| formula | space group | case | expt. | theory | remark | result |
|---|---|---|---|---|---|---|
| monoclinic In4SSeTe4 | Pm, #6 | in the unit cell of Sb4SSeTe4 | - | rev-vdW-DF2 | - | near-Fermi-level density of states (DOS, window half-width ≈ 0.2 eV) 0.172 states/eV per atom |
| tetragonal IrCeSi3 | I4mm, #107 | - | - | DFT-PBEsol | - | atomic volume 17.1 Å^3/atom |
| TiWCoCu | Pmmm | -1% uniaxial strain along [001] | - | MACE-MPA-0 (machine-learned potential) | - | E_strain 0.381 meV atom⁻¹; applied uniaxial stress (σ > 0 for tension) -0.904 GPa |
| Ge8S3SeTe4 | R-3m | - | - | DFT-HSE06 | doubtful: it includes the strain energy of another functional's geometry | heat of formation -0.04 eV/atom |
| Ti2SSeTe2 | P3m1 | - | - | DFT (LDA) | - | near-Fermi-level density of states (DOS, window half-width ≈ 0.2 eV) 0.427 states/eV per atom |
| Rb2NaAgTiS4 | C222 | - | - | DFT (LDA) | - | heat of formation -1.23 eV/atom |
| tetragonal CuScO2 | P-42_1m, #113 | - | - | r2SCAN+D3(BJ) | - | heat of formation -2.38 eV/atom |
| Cr2Ir | Cmcm | - | - | BEEF-vdW | - | near-Fermi-level density of states (DOS, window half-width ≈ 0.2 eV) 1.249 states/eV per atom |
| β-HfNCl | - | - | band gap 3.5 eV (β, indirect, approximate) | DFT-HSE06 | - | computed band gap 3.33 eV |
| monoclinic CdKCs2F6 | C2/m, #12 | - | - | HISS | - | near-Fermi-level density of states (DOS, window half-width ≈ 0.2 eV) 0.534 states/eV per atom |
| tetragonal Zn2AuBaSi | I4mm, #107 | - | - | DFT-PBEsol | - | heat of formation -0.43 eV/atom |
| tetragonal ZnCoMn2 | P4mm, #99 | - | - | DFT-HSE06 | - | lowest zone-center optical phonon frequency (negative if imaginary) 144.2 cm⁻¹ |
| orthorhombic Sn2Ba3O7 | Cmmm, #65 | - | - | DFT-r2SCAN | without LO-TO splitting | maximum zone-center phonon frequency (no LO-TO splitting) 683 cm⁻¹ |
| Ba3SrAsSe2I | Pm | - | - | PET-OMat-S+D3(BJ) (machine-learned potential) | - | atomic volume 36.6 Å^3/atom |
| rhombohedral Mg5SSeTe3 | R3m, #160 | - | - | DFT-HSE06 | - | heat of formation -1.18 eV/atom |
| tetragonal GaMgSrGe2 | I-4m2, #119 | - | - | PET-MAD-S 1.6 (machine-learned potential) | - | heat of formation -0.46 eV/atom |